We ran r2SCAN+rVV10 on the reaction MoOF4 → MoOF3* + F* at a full inhibitor layer of bis(dimethylamino)dimethylsilane (bound by SiMe2(NMe2)2 + H* → SiC4H12N* + C2H7N; 2.1 per nm²) on amorphous SiO2 with 4.1 OH/nm² (1.45 nm² supercell) (remark: not checked against measurements; from a constrained structure, not a true saddle; one patch of a glass that a learned potential made; the slab has a lower form) and found that its transition-state energy (relative to the separated reactants) is 0.60 eV, its activation barrier (from the adsorbed state) is 1.70 eV and its shift of the transition-state energy by the inhibitor (inhibited less uninhibited surface, each at its best site) is 0.84 eV. When the gas-phase reaction WF6 + HOSiH2OSiH2OH → W(OSiH2OSiH2OH)F5 + HF (path: proton relay through the neighboring OH; second reactant: a molecular model of a pair of neighbouring silanols; surface modeled: silica) is calculated with ωB97M-V//ωB97X-D3(BJ) (remark: not checked against measurements; the direct proton transfer may be lower), the activation enthalpy at 298 K (from separated reactants, singlet path) is 46.9 kJ/mol. When an In atom (bonded to 5 O; 3.77 Å from the defect) at an O vacancy holding one H (charge +1; as H on metal; the missing O was bonded to 3 In and 1 Zn; nearest metals Zn at 2.0 Å, In at 2.2 Å, In at 2.5 Å, In at 2.5 Å and In at 3.6 Å) in amorphous In-Ga-Zn oxide (In:Ga:Zn = 3:1:2) is calculated with LAK on r2SCAN geometries (remark: such values missed their lab check, which had only other elements; a learned potential made the glass), the quadrupole coupling C_Q of ¹¹⁵In is 320 MHz. We ran rev-vdW-DF2//r2SCAN+rVV10 on the reaction Hf(NMe2)4 → Hf(NMe2)3* + NMe2* (Hf(NMe2)4 = tetrakis(dimethylamido)hafnium) at a full inhibitor layer of pyridine (bound by pyridine → C5H4N* + ½ H2; 4.7 per nm²) on bare tungsten(110) (1.48 nm² supercell) (remark: not checked against measurements; a higher saddle may lie on the way; an unconfirmed saddle; the inhibitors move aside, over an unknown barrier) and found that its transition-state energy (relative to the separated reactants) is 2.78 eV, its activation barrier (from the adsorbed state) is 3.36 eV and its shift of the transition-state energy by the inhibitor (inhibited less uninhibited surface, each at its best site) is 5.78 eV. We ran LAK on r2SCAN geometries on an O atom (bonded to 1 In and 2 Ga; 3.03 Å from the defect) at an O vacancy holding one H (charge -1; as H on metal; the missing O was bonded to 1 In and 2 Ga; nearest metals Ga at 1.6 Å, Ga at 1.8 Å, In at 2.3 Å, Zn at 3.2 Å and Zn at 3.2 Å) in amorphous InGaZnO4 of low density (4.75 g/cm³) (remark: such values missed their lab check; a learned potential made the glass; metals trap two of the electrons, and in HSE06 such forms are almost never as stable as charge +1) and found that its quadrupole coupling C_Q of ¹⁷O is 3.35 MHz. When Va_{Ni}-mediated Ga_{Ni} diffusion in MnP-type NiSi [Pnma, No. 62] (path: the lowest for long-range travel along one line) is calculated with r2SCAN meta-GGA (remark: a rival form or path lies close; not checked against measurements), the lowest principal value of the saddle's elastic dipole less the ground state's orientation average (positive if it expands the crystal) is 1.6 eV, the middle principal value of the saddle's elastic dipole less the ground state's orientation average (positive if it expands the crystal) is 8.3 eV and the highest principal value of the saddle's elastic dipole less the ground state's orientation average (positive if it expands the crystal) is 13.6 eV. When tetragonal ScCu2Si2 [I4/mmm, No. 139] is calculated with PBEsol + Boltzmann transport (remark: the same calculation in r2SCAN missed its lab check), the phonon-limited resistivity at 673 K (along a) is 22.9 μΩ cm, the phonon-limited resistivity at 673 K (along c) is 24.0 μΩ cm and the phonon-limited resistivity at 673 K (averaged over directions) is 23.3 μΩ cm. When an intermediate of the gas-phase silylation Rh(hfac)(CO)2 + Si2H6 → Rh(SiH3)(CO)2 + SiH3OC(CF3)(CHC(CF3)(O)) (singlet, whose only reacting bonds are the old Rh-O and the new Rh-Si; hfac: hexafluoroacetylacetonate) is calculated with ωB97M-V//ωB97X-D3(BJ) (remark: not checked against measurements), the enthalpy at 298 K relative to the separated reactants is -48.1 kJ/mol.